formula	symmetry	system	functional	result
Ni2AlAs	Pmc21, #26	-3% biaxial strain in the (010) plane	AM05	mean density of states in a window of roughly ±0.2 eV centred on E_F 0.362 states/eV per atom; strain-induced change in total energy 13.30 meV atom⁻¹; mean in-plane stress σ_∥ (positive = tensile) -5.820 GPa
SrCd2PAs	P4mm, #99	-	PET-OMAD-S (machine-learned potential)	lowest zone-center optical phonon frequency (negative if imaginary) 60.39 cm^-1